Simulation summary

When a defect pair of a Si-on-C antisite defect and O on the C site in 4H-silicon carbide (4H polytype, charge +1, spin 1/2, on the hexagonal site of C and the quasi-cubic site of C, about Cs symmetry, nucleus: Si with 3 C at 1.87 Å, with the most spin) is calculated with HSE (remark: this charge is never the stable one; the isotropic part lacks core polarization), the ²⁹Si a_iso is -390 MHz and the anisotropic HF interaction constant b for ²⁹Si (defined by A∥ = a + 2b) is -64.5 MHz.